Within r²SCAN, LaNiGa [P21/c] (r2SCAN structure, axes a < b < c) is found to have a product ρλ of resistivity and mean free path (constant mean free path, from the conductivity's mean over directions) of 30.9 ×10⁻¹⁶ Ω m². An O atom (bonded to 4 Ga; 3.09 Å from the defect) at an O vacancy holding one H (charge -1; as H on metal; the missing O was bonded to 3 Ga; nearest metals Ga at 1.7 Å, Ga at 1.8 Å, Ga at 2.5 Å, Ga at 3.0 Å and Ga at 3.7 Å) in non-crystalline Ga2O3 was studied in r²SCAN (remark: not checked against measurements; a learned potential made the glass; metals trap two of the electrons, and in HSE06 such forms are almost never as stable as charge +1; without the cell's charged background, about 0.2 eV higher per unit of positive charge; with the core hole its sign may differ), where its initial-state O 1s binding-energy shift (relative to its element's mean in the defect-free film) equals 0.05 eV and its initial-state O 1s binding-energy shift (relative to the same atom without the defect) equals -0.03 eV. the reaction Mo((CH3)3CN)2(N(CH3)2)2(g) → Mo(s) + 2 CH3C(CH2)CH3(g) + 4 HCN(g) + 5 H2(g) was studied in rev-vdW-DF2 (remark: this method missed its lab check, putting depositions too far uphill), where its electronic reaction energy equals 8.91 eV, its reaction free energy with each gas at 1 bar (200 °C) equals 0.59 eV, its reaction free energy with each gas at 1 bar (300 °C) equals -0.84 eV and its reaction free energy with each gas at 1 bar (400 °C) equals -2.28 eV. tetragonal (P42/nmc) ZrO2 co-doped with Gd on 6.25% and Sc on 6.25% of the cation sites, with compensating vacancies on 3.12% of the O sites (stress-free, one quasi-random Zr28Gd2Sc2O62 cell) was studied in PBEsol (remark: the same calculation in r2SCAN+rVV10 missed its lab check), where its mean static permittivity (at fixed strain) equals 36.3, its lowest principal static permittivity (at fixed strain) equals 29.5, its middle principal static permittivity (at fixed strain) equals 31.8 and its highest principal static permittivity (at fixed strain) equals 47.5. an antiparallel bilayer of WSe2 sliding from AbA BaB to AbA CbC stacking (sites lettered from the bottom, anions in capitals) was studied in rev-vdW-DF2 (remark: not checked against measurements), where its lattice constant (fixed at the lone layer's) equals 3.299 Å. a (001) superlattice of perovskite SrTiO3 and CaZrO3 (1 and 1 cation planes in turn, stress-free, space group Pc, pseudocubic axes a ≤ b, single domain at 0 K and fixed strain) was studied in r²SCAN+rVV10 with PBEsol's Born charges and ε∞ (remark: this method missed its lab check; the cell is polar, so this may be a frozen ferroelectric's response; omits the quantum motion that keeps real SrTiO3 non-polar), where its lowest principal static permittivity equals 31.8, its middle principal static permittivity equals 48.6 and its highest principal static permittivity equals 74.1. An In atom (with a share of the trapped electrons; neighbours O at 2.16, 2.16 and 2.18 Å; nearest metal Zn at 2.70 Å; 1.69 Å from the defect) at an O vacancy (charge 0; the missing O was bonded to 2 In and 2 Zn; nearest metals In at 1.7 Å, Zn at 2.2 Å, In at 2.4 Å, Zn at 2.6 Å and Zn at 3.3 Å) in In-Zn-O in the amorphous phase (In:Zn at. ratio 2:1) was studied in r²SCAN (remark: a learned potential made the glass), where its gain of s electrons in the atom's sphere (relative to the same atom without the defect) equals 0.21. Within r²SCAN+rVV10, a free-standing (101) film of 5 cation layers cut from tetragonal (P42/nmc) Hf0.5Zr0.5O2 (indexed on a 3.6 × 3.6 × 5.2 Å cell, Hf and Zr in alternate planes, with 1 × (O added as a peroxide) on each face per 45 Å² cell) (remark: not checked against measurements) is found to have a surface stress along the cell's 7.16 Å edge (positive if tensile) of 2.62 N/m, a surface stress perpendicular to the cell's 7.16 Å edge (positive if tensile) of 3.83 N/m and a magnitude of the shear surface stress along the cell's 7.16 Å edge of 0.01 N/m. Within HSE06 on r²SCAN geometries, an O atom (bonded to 2 In, 1 Ga and 1 Zn; 3.38 Å from the defect) at interstitial H (charge -1; as H on metal; nearest metals Ga at 1.8 Å, In at 1.8 Å, Zn at 2.9 Å, In at 3.0 Å and In at 3.3 Å) in amorphous phase of In-Ga-Zn-O with 3:1:2 cation stoichiometry (remark: such values missed their lab check; a learned potential made the glass; usually not the lowest form at this charge) is found to have a quadrupole coupling C_Q of ¹⁷O of 3.24 MHz. Within ωB97M-V//ωB97X-D3(BJ), the electron-induced dipolar dissociation of gaseous HfH2Cl into Cl⁻ and HfH2⁺ (remark: not checked against measurements) is found to have a thermochemical threshold energy at 0 K of 8.88 eV. Within detailed balance with unit sticking on r²SCAN+rVV10//rev-vdW-DF2, cyclo[CH(CH2CH3)CH2CH2CH2CH2] adsorbed on Al-terminated RuAl(100) (remark: the same calculation in rev-vdW-DF2 missed its lab check on binding energies) is found to have a log10 of the desorption rate constant in s⁻¹ (200 °C) of 11.0, a log10 of the desorption rate constant in s⁻¹ (300 °C) of 11.9 and a log10 of the desorption rate constant in s⁻¹ (400 °C) of 12.5. Within r²SCAN, the fcc Cu(111) / about 10 Å of melt-quenched Ta2N / fcc Cu(111) junction (mean of 3 small samples, listed from the bottom up, close-packed rows parallel, the two leads twinned) (remark: this method missed its lab check; a learned potential made the glass) is found to have a rigid work of separation (at the weakest rigid cut) of 2.97 J/m² and a relaxed work of separation (at the weakest rigid cut) of 2.73 J/m². the gas-phase dissociative ionization e⁻ + ReO3H → ReO3⁺ + H + 2 e⁻ was studied in PBE0-D3(BJ)//ωB97X-D3(BJ) (remark: not checked against measurements), where its thermochemical threshold energy at 0 K equals 13.98 eV. An O atom (bonded to 1 Si at 1.63 Å, 1 Al at 2.03 Å and 1 Ga at 2.03 Å; bonded to the added Si; 0.9 Å into the amorphous InGaZnO4 from the interface) at Si on Ga's site with added H (charge +2; 2.2 Å into the amorphous InGaZnO4 from the interface) in a stack of a-Al2O3/a-InGaZnO4 stack was studied in HSE06 ΔSCF (remark: atoms' shifts narrowly missed their lab check; one small model of the interface; includes a wider rearrangement of the stack), where its core-level O 1s binding-energy shift (relative to the same atom without the defect) equals 1.71 eV. Within scalar-relativistic MP2, a free pair of neutral oxygen and mercury atoms (lowest electronic state found, spin-unrestricted) (remark: unlike r2SCAN's) is found to have a net number of unpaired spins (2 Å apart) of 0.00. the gas-phase DI process e⁻ + Mo(CO)2(NH3) → 2e⁻ + Mo(CO)2⁺ + NH3 was studied in ωB97M-V//ωB97X-D3(BJ) (remark: not checked against measurements; unsure, as CCSD(T) disagrees; a ground state's spin is unsure), where its thermochemical threshold energy at 0 K equals 7.84 eV. Within harmonic transition-state theory on rev-vdW-DF2, the reaction Ni(cyclo[C(CHCH3)CHCHCHCH])(EtCp)* → Ni(EtCp)* + cyclo[C(CHCH3)CHCHCHCH]* on Ni(111) (remark: this method missed its lab check on barriers) is found to have a log10 of the forward rate constant in s⁻¹ (200 °C) of 8.8, a log10 of the forward rate constant in s⁻¹ (300 °C) of 9.6, a log10 of the forward rate constant in s⁻¹ (400 °C) of 10.2 and a log10 of the backward rate constant in s⁻¹ (300 °C, per site at unit coverages) of 7.1. the CHC/MoSi2(110) adlayer (tetragonal, Mo/Si-terminated substrate) (1.25 nm² cell) was studied in r²SCAN+rVV10//rev-vdW-DF2 (remark: not checked against measurements; the surface itself rearranges; at best metastable in rev-vdW-DF2), where its mean formation energy per adsorbate (9.6 per nm², against CH4(g) and H2(g)) equals 4.22 eV. Within r²SCAN + SOC, CaIr2B2 [Fddd] (r2SCAN structure, axes a < b < c) is found to have a ballistic conductance per area (across the (111) plane) of 0.176 ×10¹⁵ S/m². Within RPBE//r²SCAN+rVV10, the etch step (*Si)SiF3 + *Si-F → *Si + *Si + SiF4(g) (SiF4 leaving, with a neighbour's F; once the site has reacted with 2 F2) on Si(111) covered by 1 ML F (one per top Si atom) (1.15 nm² cell) (remark: not checked against measurements; an adsorbed atom starts beneath the surface) is found to have a reaction energy (to the adsorbed products, before desorption) of -1.14 eV. Within B3LYP-D4/C-PCM with no outer waters, the aqueous species WO2Cl2(OH)(H2O)⁻ (distorted octahedral, singlet) is found to have a O-H bond length of the most positive H of 0.972 Å, a zero-point energy of 121.1 kJ/mol and a coordination number of W of 6. Within r²SCAN+rVV10, the reaction F(g) → F(surface) on W(110) surface carrying 28.3 adsorbed fluorine atoms per nm², with no termination before adsorption (0.85 nm² cell) (remark: this method missed its lab check; a rebuilt layer, which a real surface needn't reach) is found to have a mean reaction energy (from zero up to this coverage) of -4.62 eV. Within HSE06, oxygen vacancy in amorphous indium–gallium oxide (In:Ga atomic ratio 1:5) (mean over 10 sites with 1 In + 2 Ga around the O site, Fermi level at the conduction band minimum, against ½O2) (remark: a learned potential made the glass; not checked against measurements) is found to have a formation energy (charge +2) of 4.58 eV and a formation energy (charge 0) of 3.81 eV. Within PBEsol at r²SCAN's lattice, a nitrogen-for-oxygen substitution in cubic In2O3 (charge 0, C1 symmetry, local vibrational mode: the only one, mainly a stretch of In-N) (remark: its lab check passed, but had no case like this; may lie within the host's longitudinal optical band) is found to have a harmonic wavenumber of 621 cm-1.